{"formula": "intermetallic Ti₂NbAl₅ (114)", "sg": "No. 139", "xc": "r²SCAN", "work function [eV]": 4.5}